Calculated properties

## gaseous YMeCl2, name: dichloro(methyl)yttrium
ωB97M-V//ωB97X-D3(BJ) results
weight of Y-centered 5s orbitals in the relaxed anion's excess-electron orbital: 42 %
weight of Y-centered 4d orbitals in the relaxed anion's excess-electron orbital: 30 %
weight of the relaxed anion's excess-electron orbital outside the span of the occupied free-atom shells: 24 %
root-mean-square (RMS) radius of the orbital occupied by the extra electron in the geometry-optimized anion: 2.3 Å

## gaseous YCl2(OiPr), name: dichloro(isopropoxo)yttrium
ωB97M-V//ωB97X-D3(BJ) results
weight of Y-centered 5s orbitals in the relaxed anion's excess-electron orbital: 46 %
weight of Y-centered 4d orbitals in the relaxed anion's excess-electron orbital: 27 %
weight of the relaxed anion's excess-electron orbital outside the span of the occupied free-atom shells: 25 %
root-mean-square (RMS) radius of the orbital occupied by the extra electron in the geometry-optimized anion: 2.3 Å

## gaseous Y(MeCp)2, name: bis(methylcyclopentadienyl)yttrium
ωB97M-V//ωB97X-D3(BJ) results
remark: spin-contaminated
weight of Y-centered 5s orbitals in the relaxed anion's excess-electron orbital: 48 %
weight of Y-centered 4d orbitals in the relaxed anion's excess-electron orbital: 33 %
weight of C-centered 2p orbitals in the relaxed anion's excess-electron orbital: 5 %
weight of the relaxed anion's excess-electron orbital outside the span of the occupied free-atom shells: 13 %
root-mean-square (RMS) radius of the orbital occupied by the extra electron in the geometry-optimized anion: 2.6 Å

## gaseous YH(OEt)2, name: diethoxohydridoyttrium
ωB97M-V//ωB97X-D3(BJ) results
weight of Y-centered 5s orbitals in the relaxed anion's excess-electron orbital: 37 %
weight of Y-centered 4d orbitals in the relaxed anion's excess-electron orbital: 20 %
weight of H-centered 1s orbitals in the relaxed anion's excess-electron orbital: 4 %
weight of the relaxed anion's excess-electron orbital outside the span of the occupied free-atom shells: 37 %
root-mean-square (RMS) radius of the orbital occupied by the extra electron in the geometry-optimized anion: 2.7 Å

## gaseous YH3, name: yttrium trihydride
ωB97M-V//ωB97X-D3(BJ) results
weight of Y-centered 5s orbitals in the relaxed anion's excess-electron orbital: 28 %
weight of Y-centered 4d orbitals in the relaxed anion's excess-electron orbital: 28 %
weight of H-centered 1s orbitals in the relaxed anion's excess-electron orbital: 7 %
weight of the relaxed anion's excess-electron orbital outside the span of the occupied free-atom shells: 37 %
root-mean-square (RMS) radius of the orbital occupied by the extra electron in the geometry-optimized anion: 2.5 Å

## gaseous YO, name: yttrium monoxide
ωB97M-V//ωB97X-D3(BJ) results
weight of Y-centered 5s orbitals in the relaxed anion's excess-electron orbital: 82 %
weight of the relaxed anion's excess-electron orbital outside the span of the occupied free-atom shells: 14 %
root-mean-square (RMS) radius of the orbital occupied by the extra electron in the geometry-optimized anion: 2.7 Å

## gaseous YH(OMe)2, name: hydridodimethoxoyttrium
ωB97M-V//ωB97X-D3(BJ) results
weight of Y-centered 5s orbitals in the relaxed anion's excess-electron orbital: 37 %
weight of Y-centered 4d orbitals in the relaxed anion's excess-electron orbital: 20 %
weight of the relaxed anion's excess-electron orbital outside the span of the occupied free-atom shells: 38 %
root-mean-square (RMS) radius of the orbital occupied by the extra electron in the geometry-optimized anion: 2.8 Å